Calculated properties

Sn solute atom at the [1-10]-axis Σ11 symmetric tilt CSL boundary on the (113) plane of fcc Rh, substitutional at a Rh site 1.3 Å from the GB plane, one solute per 0.84 nm² by r²SCAN (remark: this method missed its lab check) => impurity segregation energy with respect to the substitutional position in bulk Rh (negative = attractive) -0.22 eV